DFT results

double perovskite lanthanum magnesium titanate by PBEsol => clamped-ion dielectric permittivity ε(∞) 5.26